Computed values

When the antiperovskite Ni3ZnN(310) surface (nonmagnetic calculation) is calculated with r2SCAN, the surface energy is 1.81 J m-2.
We ran r2SCAN+rVV10 on La3PaO7 (Cmcm, #63) and found that its electron effective mass for density of states calculations is 17.40 m0, its DOS effective mass m_d* for holes is 4.13 m0, its closest approach in energy of the next band to the lowest conduction band in the vicinity of the CBM is 0.01 eV, its lightest principal electron mass is 5.05 m0, its energy separation between the CBM and the opposite-spin conduction band edge is 0.00 eV and its energy of the next band above the CBM at the same k-point, relative to the CBM is 0.34 eV.
We ran HSE06 on Na18MnV5Cl36 (P2) and found that its computed energy gap is 1.88 eV.
We ran r2SCAN+U on TlNi2GeO3(AsO4) (R-3, #148) and found that its mass per unit volume is 6.17 g cm⁻³ and its energy relative to competing phases is 21 meV per atom.